First-principles data

compound  space group  theory  calculated electronic band gap [eV]
LaSCl  R-3m  r²SCAN+rVV10  3.33
Hg4Ti6Ta4O25 (mercury titanium tantalum oxide)  P-1, #2  r²SCAN+U  2.16
Bi2Mg4O9  P-3c1  HSE06  2.85
intermetallic K2AgBi  Cmcm, #63  HSE06  1.37